DFT results

Q: What does DFT-r2SCAN give for Al13Mn4Si4 (F-43m)?
A: The mean on site force constant (Mn) is 223 N/m, the mean on site force constant (Al) is 108 N/m and the mean on site force constant (Si) is 189 N/m.

Q: What does DFT-r2SCAN give for Ir3Y5 (P4/ncc)?
A: The mean on site force constant (Y) is 101 N/m and the mean on site force constant (Ir) is 92 N/m.

Task: estimate the DFT-r2SCAN result for GaAlAsP (R3m).
Answer: mean on site force constant (Ga) 151 N/m, mean on site force constant (Al) 180 N/m, mean on site force constant (As) 192 N/m and mean on site force constant (P) 186 N/m

Q: What does DFT-r2SCAN give for AgS2Y (P3m1)?
A: The mean on site force constant (Ag) is 38 N/m, the mean on site force constant (Y) is 126 N/m and the mean on site force constant (S) is 110 N/m.

Q: What does DFT-r2SCAN give for Ge3O9TaTl (P-6c2)?
A: The mean on site force constant (Tl) is 20 N/m, the mean on site force constant (Ge) is 596 N/m, the mean on site force constant (Ta) is 517 N/m and the mean on site force constant (O) is 282 N/m.

Q: What does DFT-r2SCAN give for BaGeMg (P4/nmm)?
A: The mean on site force constant (Ba) is 54 N/m, the mean on site force constant (Mg) is 67 N/m and the mean on site force constant (Ge) is 70 N/m.

Q: What does DFT-r2SCAN give for BiO6RuTi (P312)?
A: The mean on site force constant (Bi) is 119 N/m, the mean on site force constant (Ti) is 257 N/m, the mean on site force constant (Ru) is 539 N/m and the mean on site force constant (O) is 186 N/m.

Q: What does r2SCAN+rVV10 give for Mo3S6Te2W (P-6m2)?
A: The mean on site force constant (W) is 397 N/m, the mean on site force constant (Mo) is 344 N/m, the mean on site force constant (Te) is 189 N/m and the mean on site force constant (S) is 201 N/m.

Task: estimate the DFT-r2SCAN result for B2 IrY.
Answer: mean on site force constant (Y) 146 N/m and mean on site force constant (Ir) 110 N/m

Task: estimate the DFT-r2SCAN result for Cr3Cu2HfS8 (Pmna).
Answer: mean on site force constant (Cu) 87 N/m, mean on site force constant (Cr) 167 N/m, mean on site force constant (Hf) 162 N/m and mean on site force constant (S) 152 N/m

Q: What does r2SCAN+rVV10 give for MgTe (Fm-3m)?
A: The mean on site force constant (Mg) is 47 N/m and the mean on site force constant (Te) is 71 N/m.

Task: estimate the r2SCAN+rVV10 result for MgSe4Sn2 (C2/m).
Answer: mean on site force constant (Mg) 57 N/m, mean on site force constant (Sn) 76 N/m and mean on site force constant (Se) 88 N/m

Q: What does DFT-r2SCAN give for monazite-type CrO4Sr?
A: The mean on site force constant (Sr) is 91 N/m, the mean on site force constant (Cr) is 1021 N/m and the mean on site force constant (O) is 268 N/m.

Q: What does DFT-r2SCAN give for BeF3K (P2_12_12_1)?
A: The mean on site force constant (K) is 41 N/m, the mean on site force constant (Be) is 312 N/m and the mean on site force constant (F) is 147 N/m.

Task: estimate the DFT-r2SCAN result for Bi2IO4Tm (P4/mmm).
Answer: mean on site force constant (Tm) 170 N/m, mean on site force constant (Bi) 213 N/m, mean on site force constant (O) 153 N/m and mean on site force constant (I) 45 N/m

Task: estimate the DFT-r2SCAN result for MnPt7 (Fm-3m).
Answer: mean on site force constant (Mn) 109 N/m and mean on site force constant (Pt) 178 N/m

Q: What does r2SCAN+U give for CaF6Ni (R-3)?
A: The mean on site force constant (Ca) is 121 N/m, the mean on site force constant (Ni) is 778 N/m and the mean on site force constant (F) is 159 N/m.

Q: What does DFT-r2SCAN give for C3Nb2V2 (C2/m)?
A: The mean on site force constant (Nb) is 265 N/m, the mean on site force constant (V) is 287 N/m and the mean on site force constant (C) is 278 N/m.

Task: estimate the DFT-r2SCAN result for AlF6PdRb (Pnma).
Answer: mean on site force constant (Rb) 23 N/m, mean on site force constant (Pd) 227 N/m, mean on site force constant (Al) 395 N/m and mean on site force constant (F) 136 N/m

Task: estimate the DFT-r2SCAN result for In2NiS4 (Imma).
Answer: mean on site force constant (Ni) 92 N/m, mean on site force constant (In) 139 N/m and mean on site force constant (S) 127 N/m

Q: What does DFT-r2SCAN give for Mn6Si2B (P-62m)?
A: The mean on site force constant (Mn) is 178 N/m, the mean on site force constant (Si) is 168 N/m and the mean on site force constant (B) is 138 N/m.

Q: What does DFT-r2SCAN give for Li4Nb3O12Ta (R3)?
A: The mean on site force constant (Li) is 48 N/m, the mean on site force constant (Ta) is 538 N/m, the mean on site force constant (Nb) is 503 N/m and the mean on site force constant (O) is 220 N/m.

Task: estimate the r2SCAN+U result for O5PW (P2_12_12_1).
Answer: mean on site force constant (W) 583 N/m, mean on site force constant (P) 996 N/m and mean on site force constant (O) 326 N/m

Q: What does DFT-r2SCAN give for AgGaGeO4 (I-4)?
A: The mean on site force constant (Ag) is 53 N/m, the mean on site force constant (Ga) is 369 N/m, the mean on site force constant (Ge) is 584 N/m and the mean on site force constant (O) is 269 N/m.

Q: What does r2SCAN+U give for SrV4O9 (P4/n)?
A: The mean on site force constant (Sr) is 121 N/m, the mean on site force constant (V) is 569 N/m and the mean on site force constant (O) is 250 N/m.

Task: estimate the DFT-r2SCAN result for TiIrSi (Pnma).
Answer: mean on site force constant (Ti) 130 N/m, mean on site force constant (Ir) 244 N/m and mean on site force constant (Si) 232 N/m

Q: What does DFT-r2SCAN give for Li6PS5I (Cc)?
A: The mean on site force constant (Li) is 43 N/m, the mean on site force constant (P) is 382 N/m, the mean on site force constant (S) is 140 N/m and the mean on site force constant (I) is 32 N/m.

Q: What does DFT-r2SCAN give for Zr2Ag (I4/mmm)?
A: The mean on site force constant (Zr) is 135 N/m and the mean on site force constant (Ag) is 53 N/m.

Q: What does DFT-r2SCAN give for InLa2Rh2 (P4/mbm)?
A: The mean on site force constant (La) is 73 N/m, the mean on site force constant (Rh) is 31 N/m and the mean on site force constant (In) is 63 N/m.

Task: estimate the DFT-r2SCAN result for AuBiO3 (Pbcm).
Answer: mean on site force constant (Bi) 141 N/m, mean on site force constant (Au) 470 N/m and mean on site force constant (O) 180 N/m

Q: What does r2SCAN+U give for MnO6SnTe (P-31c)?
A: The mean on site force constant (Mn) is 92 N/m, the mean on site force constant (Sn) is 445 N/m, the mean on site force constant (Te) is 741 N/m and the mean on site force constant (O) is 233 N/m.

Q: What does DFT-r2SCAN give for Ba3PdAl10O20 (C2/m)?
A: The mean on site force constant (Ba) is 102 N/m, the mean on site force constant (Pd) is 735 N/m, the mean on site force constant (Al) is 417 N/m and the mean on site force constant (O) is 275 N/m.